DFT results

When triclinic SiGe$_3$N$_4$O$_2$ (#1) is calculated with PBEsol (remark: doubtful: it includes the strain energy of another functional's geometry), the mixing energy relative to Si$_2$N$_2$O and Ge$_2$N$_2$O in the Cmc21 structure is 2.183 meV atom⁻¹.
We ran PBEsol on triclinic Si$_3$GeN$_4$O$_2$ (#1) (remark: doubtful: it includes the strain energy of another functional's geometry) and found that its mixing energy relative to Si$_2$N$_2$O and Ge$_2$N$_2$O in the Cmc21 structure is 2.434 meV atom⁻¹.